- TaWS4 (P-6m2, No. 187): r²SCAN+D3(BJ) a 3.247 Å, cell length c 12.30 Å
- GaN, (110)-oriented film, around 8 Å in thickness: GGA-PBE a 3.217 Å, b-axis length 4.549 Å, mean nearest-neighbor separation 1.922 Å, thickness between the outermost atoms 6.503 Å
- D022 VAl3 (I4/mmm), Ta substituting for V, 11.1% Ta: r²SCAN a 3.755 Å, cell length c 8.276 Å, doped-site bond distance d_avg, averaged over the 12 nearest neighbours 2.776 Å, relative change in volume per atom 1.030 %
- TaNbP2 (Imm2, No. 44): r²SCAN a 3.324 Å, b-axis length 3.336 Å, cell length c 11.43 Å